First-principles data

Crystal & Symmetry & Case & Functional & Remark & Result \\
\hline
Cs₂F₄O₂Te & C2/m & neutral Cs monovacancy, pure-element reservoirs, 36-atom supercell & PBEsol & - & E_f 5.4 eV \\
Zr2Co & I4/mcm & Hf substituting for Zr, 1 in 16 & PET-OMAD-S (machine-learned potential) & - & substitution energy 0.0 eV \\
ordered Hf₂Se₀.₅S₀.₅ & P6̄m2 & neutral Se antisite on the S site, 24-atom supercell & r2SCAN & - & average outward breathing displacement of the defect's nearest neighbours 0.050 Å; largest atomic shift in the host crystal 0.050 Å \\
MgPb₄S₄Se & Cm & I substitutional on S (site 4 of 4), 1/12 substitution & r2SCAN & - & cell parameter a 7.338 Å; b-axis lattice constant 4.106 Å; unit-cell parameter c 17.78 Å; doped-site bond distance d_avg, averaged over the 6 nearest neighbours 3.262 Å; volumetric strain based on volume per atom 4.374 % \\
Al₂Si₂Sr₃ & C2/m & Ge substitutional on Al, 1/10 substitution & r2SCAN+SOC & doubtful: it includes the strain energy of another functional's geometry & substitution energy -0.3 eV \\
Mo₃S₃Te₅W & Pm & neutral Mo monovacancy (site 3 of 3), 24-atom supercell & r2SCAN+rVV10 & - & average outward breathing displacement of the defect's nearest neighbours 0.091 Å; largest atomic shift in the host crystal 0.554 Å \\
AsIn₃S₃ & Cm & (010) face, 4.0 Å thick film & r2SCAN & - & calculated lowest direct bandgap 1.851 eV \\
Co₂YZr & P4/mmm & (110) face, 4.5 Å thick film & LDA & - & workfunction 3.5 eV \\
In₃LaSc₂ & P4/mmm & - & r2SCAN & - & formation energy from the elements -0.6 eV atom⁻¹ \\
Y5AuCu4 & P4/mmm & (110) surface, 9.8 Å film & HSEsol & - & calculated E_gap 0.0 eV \\
Ta5Co & Cmmm & - & HSE06 & doubtful: it includes the strain energy of another functional's geometry & formation energy from the elements 0.1 eV atom⁻¹ \\
Hf₂MoSi₂Ta & Pmn2₁ & (100) face, 3.5 Å thick film & LDA & - & density of states N(E) averaged over approximately EF ± 0.2 eV 0.916 states/eV per atom \\